Computed values

[MS0] anti-CdI2-type Ti2O, uniaxial strain ε = -3% along [1-100]: density of states N(E) averaged over approximately E_F ± 0.2 eV = 0.337 states/eV per atom, average Fermi velocity = 4.164 10⁵ m/s, E_strained − E_unstrained = 11.11 meV/atom, uniaxial stress (+ tensile, − compressive) = -8.970 GPa